amorphous InGaZnO_x (In/Ga/Zn molar ratio 4/1/1), O atom (bonded to 2 In and 2 Ga at 1.89 to 2.61 Å), defect-free, melt-quenched sample 7 | DFT (r2SCAN) (remark: such values missed their lab check; a learned potential made the glass) | quadrupole coupling C_Q of ¹⁷O 4.58 MHz | field-gradient asymmetry η 0.56